Calculations on Sc4SeTe2 (R-3m) (+1% biaxial strain in the (11-20) plane) with DFT-r2SCAN yield a density of states N(E) averaged over approximately EF ± 0.2 eV of 0.972 states/eV per atom.
With DFT-r2SCAN, we obtain for Ta5V4Co (P4/mmm) a density of states N(E) averaged over approximately EF ± 0.2 eV of 1.238 states/eV per atom.
With PBEsol+SOC, we obtain for ZrRuCoAl (F-43m) a density of states N(E) averaged over approximately EF ± 0.2 eV of 0.164 states/eV per atom.
Calculations on AuNi4 (Immm) with BEEF-vdW yield a density of states N(E) averaged over approximately EF ± 0.2 eV of 1.604 states/eV per atom, a spin polarisation in the vicinity of the Fermi level of -77.46 % and a maximum atom-resolved spin moment of 0.623 Bohr magnetons.
With DFT-HSE06, we obtain for Mg3La3Pt2Pd (P-62m) a density of states N(E) averaged over approximately EF ± 0.2 eV of 0.614 states/eV per atom.
With SG4, we obtain for MgScBi (P4/nmm) a density of states N(E) averaged over approximately EF ± 0.2 eV of 0.893 states/eV per atom, a G_VRH of 20.60 GPa, an E_VRH of 54.08 GPa, a stiffness matrix element C11 of 77.27 GPa, a stiffness matrix element C12 of 14.93 GPa and a stiffness matrix element C13 of 40.13 GPa.
Calculations on ZrTa3C4 (C2/m) (+0.8% uniaxial strain along [100]) with DFT-PBEsol yield a density of states N(E) averaged over approximately EF ± 0.2 eV of 0.295 states/eV per atom, an energy relative to the unstrained structure of 0.990 meV/atom and a stress along the uniaxial loading direction (positive for tension) of 3.621 GPa.
With DFT-r2SCAN, we obtain for RuCoGe2Si2 (R-3m) a density of states N(E) averaged over approximately EF ± 0.2 eV of 0.303 states/eV per atom.
Calculations on Ca2HfFeO6 (Fm-3m) (on the lattice of Ba2HfFeO6) with rMS-RPBEl yield a density of states N(E) averaged over approximately EF ± 0.2 eV of 0.426 states/eV per atom, a spin polarisation in the vicinity of the Fermi level of -100 % and a maximum atom-resolved spin moment of 1.685 Bohr magnetons.
Calculations on TaCo4Ga3 (I4/mmm) with r2SCAN+SOC yield a density of states N(E) averaged over approximately EF ± 0.2 eV of 0.288 states/eV per atom, a maximum atom-resolved spin moment of 0.794 Bohr magnetons and a highest atom-resolved orbital moment mL in absolute value of 0.023 Bohr magnetons.
Calculations on Fe5In (P4/mmm) with DFT-r2SCAN yield a density of states N(E) averaged over approximately EF ± 0.2 eV of 0.673 states/eV per atom, a spin polarisation in the vicinity of the Fermi level of -53.77 % and a maximum atom-resolved spin moment of 2.811 Bohr magnetons.
Calculations on MnP-type PdSn (+1.6% uniaxial strain along [010]) with SOGGA yield a density of states N(E) averaged over approximately EF ± 0.2 eV of 0.253 states/eV per atom.
Calculations on Fe5Ir4 (I4/mmm) (+3.6% shear strain between [110] and [001]) with DFT-HSE06 (remark: not the ground state) yield a density of states N(E) averaged over approximately EF ± 0.2 eV of 0.432 states/eV per atom, a spin polarisation in the vicinity of the Fermi level of 4.74 % and a maximum atom-resolved spin moment of 3.253 Bohr magnetons.
With DFT (LDA), we obtain for Co5Pd3 (R3m) (no spin) a density of states N(E) averaged over approximately EF ± 0.2 eV of 2.579 states/eV per atom.
Calculations on Ba2FeNbO6 (P4/mmm) (started as P4/mmm) with DFT (LDA) yield a density of states N(E) averaged over approximately EF ± 0.2 eV of 0.270 states/eV per atom, a spin polarisation in the vicinity of the Fermi level of -42.08 % and a maximum atom-resolved spin moment of 3.237 Bohr magnetons.
Calculations on FeCu2Co2Pt4 (Cm) with DFT (LDA) yield a density of states N(E) averaged over approximately EF ± 0.2 eV of 0.995 states/eV per atom, a spin polarisation in the vicinity of the Fermi level of -58.15 % and a maximum atom-resolved spin moment of 2.862 Bohr magnetons.
With DFT-PBEsol, we obtain for NbW2 (Fd-3m) a density of states N(E) averaged over approximately EF ± 0.2 eV of 1.150 states/eV per atom, a G_VRH of 78.75 GPa, an E_VRH of 214.6 GPa, a stiffness matrix element C11 of 340.5 GPa, a stiffness matrix element C12 of 220.7 GPa and a stiffness matrix element C44 of 94.57 GPa.
With OFR2, we obtain for V4CoNi4 (I4/mmm) a density of states N(E) averaged over approximately EF ± 0.2 eV of 1.354 states/eV per atom.
Calculations on Co3Ni2Cu2 (R3m) (at 9 GPa) with DFT-PBEsol yield a density of states N(E) averaged over approximately EF ± 0.2 eV of 0.885 states/eV per atom, a spin polarisation in the vicinity of the Fermi level of -62.83 % and a maximum atom-resolved spin moment of 1.579 Bohr magnetons.
With optB88-vdW, we obtain for Ti5WMn4 (P4/mmm) a density of states N(E) averaged over approximately EF ± 0.2 eV of 1.137 states/eV per atom.
Calculations on Mn2CoInN (P4/mmm) (+2% biaxial strain in the (001) plane) with WC yield a density of states N(E) averaged over approximately EF ± 0.2 eV of 1.005 states/eV per atom, a spin polarisation in the vicinity of the Fermi level of -10.65 % and a maximum atom-resolved spin moment of 1.602 Bohr magnetons.
Calculations on CaLaZn (I4mm) (-0.8% uniaxial strain along [100]) with DFT-PBEsol yield a density of states N(E) averaged over approximately EF ± 0.2 eV of 0.807 states/eV per atom, a Fermi velocity averaged over the Fermi surface of 2.946 10⁵ m/s, an energy relative to the unstrained structure of 0.303 meV/atom and a stress along the uniaxial loading direction (positive for tension) of -0.389 GPa.
Calculations on LuTe (P-6m2) (on the lattice of HfTe) with DFT-HSE06 yield a density of states N(E) averaged over approximately EF ± 0.2 eV of 0.753 states/eV per atom and a Fermi velocity averaged over the Fermi surface of 4.813 10⁵ m/s.
With DFT-r2SCAN, we obtain for NbRu2Al (P4/mmm) (-1% biaxial strain in the (100) plane) a density of states N(E) averaged over approximately EF ± 0.2 eV of 0.285 states/eV per atom, a Fermi velocity averaged over the Fermi surface of 4.661 10⁵ m/s, an energy relative to the unstrained structure of 4.538 meV/atom and a half-trace of the in-plane stress tensor (compression negative) of -4.739 GPa.